monoclinic hafnia (P2_1/c, monoclinic), nearest-neighbor Ti_Hf–V_O pair, on O bonded to 4 Hf at 2.20 Å on average, magnetization 1 μB per cell at charge -1 and 2 μB per cell at charge -2 / DD-r²SCAN + one-dimensional multiphonon theory with HSE06 coupling (remark: from an extrapolated curve; such values missed their lab check badly, and real capture can be far faster) / direct non-radiative multiphonon capture cross-section for electrons at 300 K, defect initially in charge state -1 4e-17 cm²